DFT results

| formula | symmetry | method | remark | result |
|---|---|---|---|---|
| NaTlS | P3m1 | DFT (PBEsol) | - | hole mass (harmonic mean over directions) 0.765 m_e; shear modulus (Hill average) 7.97 GPa; Young's modulus (Hill average) 20.83 GPa; elastic constant C11 33.74 GPa; elastic constant C12 12.23 GPa |
| ordered NaSn₀.₅Ge₀.₅Cl₃ | R3, No. 146 | DFT (PBEsol) | - | hole mass (harmonic mean over directions) 0.799 m_e; shear modulus (Hill average) 4.41 GPa; Young's modulus (Hill average) 11.46 GPa; highest zone-centre vibration of the computed cell 267.2 cm⁻¹; energy of mixing from NaGeCl3 and NaSnCl3 in the R3c structure 3.390 meV/atom; Poisson's ratio (Hill average) 0.300 |
| TlGeSbI₆ | P312, No. 149 | r2SCAN meta-GGA | - | hole mass (harmonic mean over directions) 0.445 m_e |
| Ba₂PtO₄ | Cmmm, No. 65 | TASK | - | hole mass (harmonic mean over directions) 1.027 m_e |
| Hf2SnS4Se2 | Cm | rVV10 | - | hole mass (harmonic mean over directions) 0.543 m_e; shear modulus (Hill average) 19.84 GPa; Young's modulus (Hill average) 50.13 GPa; highest zone-centre vibration of the computed cell 301.3 cm⁻¹; energy of mixing from Sn3S4Se2 and Hf3S4Se2 in the Cm structure 44.07 meV/atom; Poisson's ratio (Hill average) 0.263 |
| Cd₂ZrO₄ | Pbam, No. 55 | DFT (PBEsol) | doubtful | hole mass (harmonic mean over directions) 1.175 m_e |
| Na₂AgNbO₄ | I4̄2m, No. 121 | GAM | - | hole mass (harmonic mean over directions) 2.321 m_e; shear modulus (Hill average) 18.09 GPa; Young's modulus (Hill average) 48.18 GPa; elastic constant C11 66.29 GPa; elastic constant C12 43.45 GPa |
| Mg2TiGeO6 | C2/m | r2SCAN meta-GGA | - | hole mass (harmonic mean over directions) 1.013 m_e |